With optPBE-vdW, we obtain for Zr3InB (zirconium indium boride) (Pm-3m, no. 221) a volume of 20 Å³ per atom.
With LDA, we obtain for ordered Si0.5Ge0.5SSe (P-3m1, no. 164) a volume of 20 Å³ per atom.
With BLYP, we obtain for Ba2GeTe2F2 (P-4m2, no. 115) a volume of 32 Å³ per atom.
Calculations on MgMo2S4 (magnesium molybdenum sulfide) (Fd-3m, no. 227) with r2SCAN yield a volume of 19 Å³ per atom.
With PBEsol, we obtain for the Y-Cu-Pt compound Y2CuPt (Fm-3m, no. 225) a volume of 20 Å³ per atom.
Calculations on Ca2Si3 (calcium silicide) (Immm, no. 71) with r²SCAN+D3(BJ)-ATM yield a volume of 21 Å³ per atom.
With PBEsol, we obtain for the Zr-Ag-Cu compound ZrAgCu (I4mm, no. 107) a volume of 17 Å³ per atom.
With PBEsol, we obtain for NaIrSe2 (sodium iridium selenide) (R-3m, no. 166) a volume of 20 Å³ per atom.
With rigid-ion Morse (force field), we obtain for MgZn5O6 (magnesium zinc oxide) (P-3m1, no. 164) a volume of 9 Å³ per atom.
With MS-B86bl, we obtain for the Ru-Cu-Ir compound RuCuIr2 (Fm-3m, no. 225) a volume of 14 Å³ per atom.
With LDA, we obtain for the Zr-Pt compound ZrPt7 (Fm-3m, no. 225) a volume of 15 Å³ per atom.
Calculations on ordered Cd0.25Zn0.75O (R3m, no. 160) (at 3 GPa) with mBEEF yield a volume of 13 Å³ per atom.